Calculated properties

compound & system & functional & remark & result \\
\hline
amorphous InGaZnO4 cooled from the melt at 3 K/ps & O atom (bonded to 3 In and 1 Ga; 2.53 Å from the defect) at an O vacancy with one H 2.4 Å away (charge -1; as H on metal; the missing O was bonded to 2 Ga and 1 Zn; the metals nearest to the vacant site are Zn at 1.4 Å, Ga at 1.4 Å, Ga at 2.0 Å, Zn at 3.4 Å and Zn at 3.7 Å) & HSE06 on r²SCAN geometries & such values missed their lab check; a learned potential made the glass; it may ionize in a larger cell; metals trap two of the electrons, and in HSE06 such forms are almost never as stable as charge +1 & quadrupole coupling C_Q of ¹⁷O -1.63 MHz \\
a-InGaZnO (In:Ga:Zn = 5:1:6) & O atom (bonded to 1 In and 2 Zn at 1.94 to 2.12 Å), non-defective cell, melt-quench realization 7 & LAK on r²SCAN geometries & such values missed their lab check; a learned potential made the glass; the sign means little, as η is near 1 & quadrupole coupling C_Q of ¹⁷O 3.51 MHz \\
a-InGaZnO (In:Ga:Zn = 1:2:1) & O atom (bonded to 1 In, 2 Ga and 1 Zn; 3.21 Å from the defect) at an O vacancy (charge 0; the missing O was bonded to 1 In and 2 Ga; nearest metals Ga at 1.6 Å, Ga at 1.6 Å, In at 2.9 Å, Ga at 3.1 Å and Zn at 3.1 Å) & HSE06 on r²SCAN geometries & such values missed their lab check; a learned potential made the glass & quadrupole coupling C_Q of ¹⁷O 1.71 MHz \\
a-InGaZnO (In:Ga:Zn = 3:2:1) & O atom (bonded to 4 In at 2.16 to 2.24 Å), non-defective cell, melt-quench realization 7 & LAK on r²SCAN geometries & such values missed their lab check; a learned potential made the glass & quadrupole coupling C_Q of ¹⁷O 1.00 MHz \\
a-InGaZnO (In:Ga:Zn = 1:1:2) & O atom (bonded to 1 In, 1 Ga and 2 Zn; to 1 In and 3 Zn without the defect; 2.39 Å from the defect) at an O vacancy (charge 0; the missing O was bonded to 2 In and 1 Ga; nearest metals Ga at 1.5 Å, In at 1.7 Å, In at 2.2 Å, Ga at 3.3 Å and Ga at 3.5 Å) & HSE06 on r²SCAN geometries & such values missed their lab check; a learned potential made the glass & quadrupole coupling C_Q of ¹⁷O -4.03 MHz \\
a-InZnO (In:Zn = 5:1) & O atom (bonded to 3 In and 1 Zn at 2.04 to 2.49 Å), non-defective cell, melt-quench realization 7 & r²SCAN with semicore states & such values missed their lab check; a learned potential made the glass & quadrupole coupling C_Q of ¹⁷O 3.17 MHz \\
amorphous In-Ga-Zn oxide (In:Ga:Zn = 5:1:3) & O atom (bonded to 2 In, 1 Ga and 1 Zn; 2.57 Å from the defect) at an O vacancy with one H 3.8 Å away (charge -1; as H on metal; the missing O was bonded to 1 Ga and 2 Zn; the metals nearest to the vacant site are In at 1.6 Å, In at 1.8 Å, Zn at 1.9 Å, Zn at 3.5 Å and In at 3.6 Å) & r2SCAN meta-GGA & such values missed their lab check; a learned potential made the glass; it may ionize in a larger cell; metals trap two of the electrons, and in HSE06 such forms are almost never as stable as charge +1 & quadrupole coupling C_Q of ¹⁷O 2.29 MHz; field-gradient asymmetry η 0.63 \\
a-InGaO (In:Ga = 2:1) & O atom (bonded to 2 In and 1 Ga; 3.52 Å from the defect) at interstitial H (charge -1; as H on metal; nearest metals Ga at 1.8 Å, In at 1.9 Å, Ga at 2.5 Å, Ga at 2.9 Å and Ga at 3.1 Å) & r2SCAN meta-GGA & such values missed their lab check; a learned potential made the glass; usually not the lowest form at this charge & quadrupole coupling C_Q of ¹⁷O 5.17 MHz; field-gradient asymmetry η 0.32 \\
a-GaZnO (Ga:Zn = 5:1) & O atom (bonded to 3 Ga; 3.73 Å from the defect) at an O vacancy holding two H (charge +2; as one H on metal and a hydroxyl; the missing O was bonded to 3 Ga; nearest metals Ga at 1.6 Å, Ga at 2.6 Å, Ga at 3.0 Å, Ga at 3.3 Å and Ga at 3.3 Å) & HSE06 on r²SCAN geometries & such values missed their lab check; a learned potential made the glass & quadrupole coupling C_Q of ¹⁷O 7.06 MHz \\
amorphous In-Zn oxide (In:Zn = 1:1) & O atom (neighbours In at 2.02 Å (which has 5 O), In at 2.05 Å (5 O), Zn at 2.09 Å (5 O), Zn at 2.33 Å (5 O); 2.54 Å from the defect) at an O vacancy (charge +2; the missing O was bonded to 3 In and 1 Zn; nearest metals Zn at 1.8 Å, In at 2.5 Å, In at 2.7 Å, In at 2.7 Å and Zn at 3.0 Å) & LAK on r²SCAN geometries & such values missed their lab check; a learned potential made the glass; includes a lasting rearrangement of the glass & quadrupole coupling C_Q of ¹⁷O 2.46 MHz; field-gradient asymmetry η 0.71 \\
a-InGaZnO (In:Ga:Zn = 1:4:1) & O atom (bonded to 3 Ga at 1.84 to 2.13 Å), non-defective cell, melt-quench realization 8 & r²SCAN with semicore states & such values missed their lab check; a learned potential made the glass & quadrupole coupling C_Q of ¹⁷O 6.05 MHz \\
amorphous In-Zn oxide (In:Zn = 1:3) & O atom (bonded to 4 Zn; 3.38 Å from the defect) at an O vacancy with one H 3.4 Å away (charge -1; as H on metal; the missing O was bonded to 4 Zn; the metals nearest to the vacant site are In at 1.8 Å, Zn at 1.9 Å, Zn at 1.9 Å, Zn at 2.7 Å and Zn at 3.1 Å) & r2SCAN meta-GGA & such values missed their lab check; a learned potential made the glass; it may ionize in a larger cell; metals trap two of the electrons, and in HSE06 such forms are almost never as stable as charge +1 & quadrupole coupling C_Q of ¹⁷O 2.67 MHz; field-gradient asymmetry η 0.31 \\